DFT results

1. ordered Nb0.5Ta0.5Al3 (C2/m, No. 12): DFT-PBE near-Fermi-level density of states (DOS, window half-width ≈ 0.2 eV) 0.140 states/eV per atom
2. LiAuSb (P4_2/mmc, No. 131): DFT-PBEsol near-Fermi-level density of states (DOS, window half-width ≈ 0.4 eV) 0.390 states/eV per atom